Computed values

Mo substitution for Al at the (112)[11̄0] symmetric tilt GB in CuAl₂ (θ phase), solute coverage of one atom per 0.83 nm² by RPBE (remark: not checked against measurements) -> min E_seg vs. substitutional solute in bulk CuAl₂ (E_seg < 0: segregation favored) -0.70 eV
W replacing Cu at the coincidence interface between the Al-terminated (001) face of θ-phase CuAl₂ and a graphene bilayer, one solute atom in 1.08 nm², cells matched 3:20 at the surfaces, in-plane twist 15°, graphene strains 3.5% and -0.4% by RPBE+D4 (remark: not checked against measurements; an idealized interface, with no sites tried inside the graphene; its dispersion energy is unsure; its electronic state is unsure) -> min E_seg vs. substitutional solute in bulk CuAl₂ (E_seg < 0: segregation favored) -0.27 eV
Co in place of Al at the coincident-lattice interface between the Al-terminated (001) face of θ-CuAl₂ and the Ta-terminated (0001) face of WC-type TaN, solute coverage 1 atom per 1.08 nm², 3:15 coincidence cell, 15° rotation, TaN strained 0.1% and -3.7% by RPBE (remark: not checked against measurements; an idealized interface, with no sites tried inside the TaN; a lower, rearranged form isn't counted) -> min E_seg vs. substitutional solute in bulk CuAl₂ (E_seg < 0: segregation favored) -0.84 eV